| Crystal | Space group | Case | Functional | Remark | Ru-Si bond length (4 nearest Si atoms) [angstrom] | Ru–Si bond-stretching force constant (4 nearest Si neighbours) [eV/Å²] |
|---|---|---|---|---|---|---|
| diamond cubic Si | Fd-3m | Ru on Si's site, neutral | HSE06 | from a small supercell, whose images affect the defect strongly | 2.32 | 10.1 |